DFT results

Compound & Space group & Functional & Energy of formation [eV per atom] \\
\hline
ordered ScSi0.5Ge0.5 & Amm2 & r²SCAN & -0.89 \\